Calculated properties

With DD-PBE0 on HSE06 geometries, we obtain for a defect pair of S incorporated on the O sublattice and Li incorporated on the Zn sublattice (SO–LiZn) in zinc oxide (ZnO) (charge 0, spin 1/2, about Cs symmetry, nucleus: Zn with 3 O at 1.94 to 1.95 Å and 1 S at 2.28 Å, 2.28 Å from the atom with the most spin, mean of 2 alike) (remark: this charge is never the stable one) a zinc-67 nuclear quadrupole coupling constant (NQCC) of 17.4 MHz and a ∫(ρ↑ − ρ↓) dV over the atom's Voronoi cell of 0.013 electrons.
With DD-PBE0 on HSE06 geometries, we obtain for a defect pair of a missing As atom and Zn incorporated on the Ga sublattice (VAs–ZnGa) in gallium arsenide (GaAs) (charge +1, spin 1/2, about Cs symmetry, nucleus: Zn with 3 As at 2.39 Å, part of the defect, 4.26 Å from the atom with the most spin) (remark: this charge is never the stable one) a zinc-67 nuclear quadrupole coupling constant (NQCC) of 53.4 MHz and a ∫(ρ↑ − ρ↓) dV over the atom's Voronoi cell of 0.046 electrons.